Computed values

crystal; symmetry; case; theory; remark; result
BaSr2Zn; P4mm; (110) surface, 11.4 Å film; HSE06 hybrid DFT; doubtful: it includes the strain energy of another functional's geometry; surface energy 0.40 J/m²
β-Ga2Se3; Cc; Co substituting for Ga (site 2 of 2), 1 in 12; r2SCAN meta-GGA; -; "total magnetic moment per cell 2 μB; highest spin magnetic moment among all atomic sites 2.207 μB"